- Nb2YO5N in P1, no. 1: HSE formation energy from the elements -2.75 eV/atom
- inverse spinel In2MgO4 in P4122, no. 91: r2SCAN+rVV10 formation energy from the elements -2.21 eV/atom